{"formula": "Nb(110) bearing 0.8 terrace Cl per nm²", "case": "etch step *NbOCl2 + *Cl → NbOCl3(g) (the Nb is an adatom, and takes Cl from the terrace), 1.23 nm² cell", "xc": "r2SCAN+rVV10", "QTAIM charge of the reacting Cl atom in the transition state [e]": -0.75}